Calculated properties

gaseous Mo(CO)4(NH3), name: amminetetracarbonylmolybdenum by ωB97X-D3(BJ) -> largest ∠C–Mo–N 168 °